Computed values

With HSE, we obtain for the (001) surface of SnGeO4 (P-421m) (18.3 Å film) an IP of 7.07 eV. Calculations on the (100) surface of LaTi2TaO8 (I-4m2) (3.5 Å film) with GGA-PBE yield an IP of 6.87 eV. With PBE0@PBE, we obtain for the (110) surface of rock-salt CaO (Fm3̄m) (10.2-Å-thick slab) an IP of 5.30 eV. With r2SCAN+rVV10, we obtain for an ultrathin sheet of ordered Mg₀.₅Cd₀.₅Cl₂ (C2/m) (2L) an IP of 8.28 eV. With r2SCANh, we obtain for the (001) surface of beta-InGaO₃ (17.7-Å-thick slab) an IP of 7.32 eV. With LAK, we obtain for an ultrathin sheet of Bi₂BrCl₂I₃ (remark: doubtful) an IP of 7.05 eV. With r²SCAN, we obtain for the (112̄0) surface of PbMgSeTe (R3m) (8.5-Å-thick slab) an IP of 5.31 eV. With GGA-PBEsol, we obtain for an ultrathin sheet of W₃Te₄S₂ an IP of 4.91 eV.